Computed values

4H-carborundum (space group P6_3mc, #186), La incorporated on the Si sublattice (La_Si), 4H polytype, quasi-cubic (k) Si site, neutral, 1 unpaired electron, 1e20 defects/cm³
functional: r²SCAN + T-matrix and Boltzmann transport
remark: this method missed its lab check; leaves out scattering by the defect's spin or reorientation
average defect scattering rate of 2 THz phonons from the force-constant difference alone: 1.5 ns⁻¹
average defect scattering rate of 3 THz phonons from the force-constant difference alone: 13 ns⁻¹
average defect scattering rate of 4 THz phonons from the force-constant difference alone: 190 ns⁻¹
average defect scattering rate of 6 THz phonons from the force-constant difference alone: 210 ns⁻¹
average defect scattering rate of 8 THz phonons from the force-constant difference alone: 120 ns⁻¹
average defect scattering rate of 12 THz phonons from the force-constant difference alone: 76 ns⁻¹